DFT results

low-density amorphous SiO2, reaction Si-O + HCl → Si-Cl + H-O of one molecule with one Si-O bond, at the top of the barrier, for one 1.62 Å bond picked for a low TS, first shell of attacked Si: 4 O, of leaving O: 2 Si, angle at that O: 123°
functional: r2SCAN+rVV10
remark: the glass is a bond-switching model; the attacked bond doesn't fully break
QTAIM charge of the attacked Si center: 3.23 e
AIM charge on the departing oxygen atom: -1.55 e
net Bader charge on the reacting molecule's Cl: -0.65 e
Bader charge on the transferred H atom: 0.59 e